At the SCAN level, a sheet of BiSbTe3 shows a VBM depth below vacuum of 5.15 eV.
According to DFT (r2SCAN), Cr2WMoN4 [Pmm2, orthorhombic] (-1.5% biaxial strain parallel to (001)) has a DOS within ~0.2 eV of E_F of 0.456 states/eV per atom, a spin polarisation of the electronic states near the Fermi level of 64.68 % and a highest spin magnetic moment among all atomic sites of 2.106 Bohr magnetons.
According to DFT (PBE), SiCO4 [P4/nbm, tetragonal] has an average volume per atom of 7.0 Å3/atom.
According to DFT (PBE), TiCo6Pb3Si3 [P3m1, trigonal] has a heat of formation of 0.08 eV atom⁻¹.
According to PBE+D3(BJ), WMoSe4 [P-6m2] (+1.5% biaxial strain in the (0001) plane, other dimensions held) (remark: without LO-TO splitting) has a maximum zone-center phonon frequency (no LO-TO splitting) of 344 cm-1.
According to DFT (PBE), Cd3In2GeO8 [Cm, monoclinic] (remark: doubtful) has a hole conductivity effective mass (directional harmonic mean) of 5.327 m₀.
According to MACE-MPA-0 (machine-learned potential), InSb2AlN4 [P3m1, trigonal] has an average volume per atom of 16.5 Å3/atom.
At the r2SCAN+rVV10 level, Sn2Si5Ge7 [Imm2, orthorhombic] (Imm2 ordered phase, 43% dissimilar pairs) shows an average volume per atom of 23.0 Å3/atom.
At the DFT (PBE) level, V3Sb [Pm-3n] (on the lattice of Ti3Sb) shows a nearest-neighbor distance averaged over all atoms of 2.687 Å and a mean distance between the vanadium site and the 14 closest atoms of 3.033 Å.
At the DFT (r2SCAN) level, Mg2YCAs [P4mm] shows an average volume per atom of 18.7 Å3/atom.
According to DFT (PBEsol), SnReSe4 [P2/m, monoclinic] (under an applied pressure of 1.5 GPa) has a computed energy gap of 0.00 eV.
At the DFT (LDA) level, hexagonal GST147 [P-3m1, trigonal] (remark: doubtful: the gap is so narrow that the bands may be crossed or inverted) shows a computed smallest valence-to-conduction band gap at the same k-point of 0.093 eV.